DFT results

Task: estimate the r2SCAN result for SnCSi2O8 (space group Cmmm).
Answer: hole effective mass (harmonic mean over directions) 1.811 m_e

Task: estimate the SevenNet-l3i5 (machine-learned potential) result for monoclinic NbTaLi2O6 (space group C2).
Answer: lowest zone-center optical phonon frequency (negative if imaginary) 60.81 cm-1

Task: estimate the PET-OMat-S (machine-learned potential) result for tetragonal CoPtTi2 (space group P4/mmm) (remark: without LO-TO splitting).
Answer: maximum zone-center phonon frequency (no LO-TO splitting) 311 cm-1

Q: What does PET-OMat-S (machine-learned potential) give for TiTaNbCo9 (space group P4mm) (remark: without LO-TO splitting)?
A: The maximum zone-center phonon frequency (no LO-TO splitting) is 274 cm-1.